compound	space group	theory	result
BaPtBr4	I-4m2	r2SCAN+rVV10	hole eff. mass (ab plane) 8.4 m_e; effective mass of holes in the c direction 1.8 m_e
BaRhBi	C2/m	r2SCAN+rVV10	ρλ figure of merit along the worst transport axis 46.7 ×10⁻¹⁶ Ω m²